compound; space group; theory; remark; mixing enthalpy with respect to I4/mmm TiPd2 and I4/mmm HfPd2 [meV atom⁻¹]
orthorhombic HfTiPd4; Cmmm; WC; doubtful: it includes the strain energy of another functional's geometry; 10.98